Computed values

BEEF-vdW predicts that monoclinic TaAg2In (P2/m) has a formation energy of 0.32 eV per atom.

mTASK gives tetragonal Ba2AgCuTe2F2 (P-4m2) (at 1 GPa) a theoretical band gap of 2.32 eV.

PET-OMAD-S (machine-learned potential) predicts that monoclinic Ga4AsP3 (Cm) has a shear modulus (Hill average) of 42.07 GPa, a Young's modulus (Hill average) of 106.2 GPa, a highest zone-centre vibration of the computed cell of 348.6 cm⁻¹, an energy of mixing from GaAs and GaP in the P63mc structure of 4.800 meV/atom, a Poisson's ratio (Hill average) of 0.263 and a Vickers hardness (empirical estimate) of 6.352 GPa.

r2SCAN-L gives A15 Mo3Sn (Pm-3n) a formation energy of 0.07 eV per atom.

DFT-HSE06 predicts that Lu6Al2O (Fm-3m) has a lowest optical phonon at the zone centre (negative if imaginary) of 35.24 cm⁻¹.

DFT-PBEsol predicts that tetragonal AlBN2 (P-4m2) (+1.5% biaxial strain in the (110) plane, other dimensions held) has a theoretical smallest direct gap of 2.918 eV.

r2SCAN+D3(BJ) predicts that monoclinic SrCaO4 (C2/m) has a volume of 13.5 Å³ per atom.

DFT-HSE06 predicts that monoclinic PtPdS4 (P21/c) has a theoretical band gap of 1.19 eV.

non-SCC DFTB (tight binding) predicts that monoclinic silica (SiO2) (C2) (-0.8% biaxial strain in the (010) plane) has an energy relative to the unstrained cell of 0.551 meV/atom and a mean in-plane stress, positive in tension of -0.774 GPa.

MACE-MPA-0 (machine-learned potential) predicts that tetragonal MgGa2Zn2 (I4/mmm) has a bulk modulus of 50 GPa.

DFT-PBEsol predicts that rhombohedral K2TaNbO6 (R3m) has a volume of 12.7 Å³ per atom.

DFT-r2SCAN gives stannite Cu2HgSiTe4 (I-42m) (+2% biaxial strain in the (110) plane) a strain normal to the (110) plane of -1.414 %.

DFT-r2SCAN gives tetragonal YCuMnGe2 (I-4m2) (+1.5% uniaxial strain along [110]) a lattice constant a of 4.077 Å, a lattice constant c of 10.57 Å, a density of 6.670 g/cm³, a mean distance to the nearest neighbour of 2.601 Å, a shortest distance from Y to its first shell of neighbours of 3.115 Å and a longest distance from Y to its first shell of neighbours of 3.337 Å.

DFT-HSE06 gives hexagonal TaRu5 (P-62m) a volume of 14.0 Å³ per atom.

DFT-HSE06 predicts that tetragonal LaZn2Al2 (I4/mmm) (remark: doubtful: it includes the strain energy of another functional's geometry) has a formation energy of -0.50 eV per atom.

DFT-HSE06 predicts that rhombohedral Cd2HgBe2Se5 (R3m) (on the lattice of Cd2HgBe2S5) has a theoretical smallest direct gap of 1.665 eV.